formula & symmetry & system & theory & cohesive energy (Ec) [eV atom⁻¹] & experimental value \\
\hline
lithia & Fm-3m, No. 225 & - & DFT (r2SCAN) & 3.98 & cohesive energy = 279.5 kcal/mol, or 4.04 eV per atom (atomization energy per formula unit) \\
tetragonal BaO2 & I4/mmm & - & r2SCAN+rVV10 & 4.81 & - \\
potassium hydroxide & P21/c, No. 14 & - & r2SCAN+rVV10 & 3.52 & KOH (P21/m): cohesive energy = 980.82 kJ/mol (enthalpy of atomisation at 298.15 K) \\
Ba3Ta2Se9 & P21/c & - & DFT (r2SCAN) & 4.70 & - \\
trinickel phosphide & I-4, No. 82 & - & DFT (r2SCAN) & 4.77 & - \\
zinc germanate & R-3, No. 148 & - & r2SCAN+rVV10 & 4.46 & - \\
D019 yttrium trialuminide & P63/mmc, No. 194 & geometry optimized with r2SCAN & RPA & 3.97 & - \\
C14 zirconium dialuminide & P63/mmc, No. 194 & - & DFT (r2SCAN) & 4.90 & - \\
BaGa2Si2O8 & C2/c, No. 15 & - & DFT (r2SCAN) & 5.84 & - \\
rocksalt europium(II) oxide & - & - & DFT (r2SCAN) & 5.57 & - \\
Tl4PbTe3 & I4/mcm & - & DFT (r2SCAN) & 2.65 & - \\
NaH & Fm-3m & on the r2SCAN structure & RPA & 1.99 & cohesive energy = 91.7 kcal/mol (atomization energy per formula unit) \\